Task: estimate the HSE06-D3(BJ)//r²SCAN+rVV10 result for the reaction O-H* + O-Zr(NMe2)3* → (O)2Zr(NMe2)2* + HNMe2 (later ligand exchange; following O-H* + Zr(NMe2)4 → O-Zr(NMe2)3* + HNMe2; the grafted Zr is bonded to one O and one OH of the surface) on α-cristobalite SiO2(101) slab with 4.9 single Si–OH groups per square nanometer of surface (1.63 nm² cell) (remark: r2SCAN+rVV10 missed its lab check on barriers; the starting surface has a lower form).
Answer: activation barrier 0.04 eV, reverse barrier (from the adsorbed products) 1.13 eV and overall barrier (largest rise from any state to a later one, desorption included) 0.83 eV